## freestanding (101)-oriented tetragonal ZrO2 (P42/nmc) thin film with a thickness of 6 cation layers, a × b × c = 3.6 × 3.6 × 5.2 Å for indexing, unterminated, 1 Y_Zr and 1 H_i in a 45 Å² surface cell, dopants in the surface-most cation layer
one-shot HSE06 on r2SCAN+rVV10 orbitals and geometries results
remark: not checked against measurements
solution energy (taking up bixbyite Y2O3 and H2O and giving off monoclinic ZrO2): -1.708 eV per Y

## m-HfO2 (111) slab in vacuum (P21/c, 6 cation layers), clean surfaces, 2 Y substituting for Hf and 1 O vacancy per 49 Å² cell, dopants in the subsurface (second) cation layer
r2SCAN on r2SCAN+rVV10 geometries results
remark: not checked against measurements
solution energy (taking up bixbyite Y2O3 and giving off monoclinic HfO2): 0.161 eV per Y
change on doping in the vacuum-level step (face near the dopants minus far face): -0.83 eV

## a free-standing (110) film of 6 cation layers cut from rutile (P42/mnm) TiO2, 2×1 cell, bare, doped with 2 Y for Ti and 1 O vacancy per 38 Å² cell, dopants in the second cation layer
PBEsol on r2SCAN+rVV10 geometries results
remark: not checked against measurements
solution energy (taking up bixbyite Y2O3 and giving off rutile TiO2): 0.454 eV per Y
change on doping in the vacuum-level step (face near the dopants minus far face): 0.28 eV

## m-Hf0.5Zr0.5O2 (-111) slab in vacuum (P21/c, 6 cation layers), Hf/Zr planar ordering, 2×1 surface supercell, bare, 2 Y_Hf and 1 V_O per 88 Å² cell, dopants in the central layers
PBEsol on r2SCAN+rVV10 geometries results
remark: not checked against measurements
solution energy (taking up bixbyite Y2O3 and giving off monoclinic HfO2): 0.697 eV per Y
magnitude of the change on doping in the vacuum-level step: 0.16 eV